First-principles data

Within RPBE, a single Ru adatom on one pseudomorphic layer of Ti grown on Ta(110) (remark: the same calculation in r2SCAN+rVV10 missed its lab check on metal adatoms; the added element's arrangement is assumed) is found to have an E<sub>b</sub> of the adatom relative to the free atom (negative = bound) of -6.106 eV.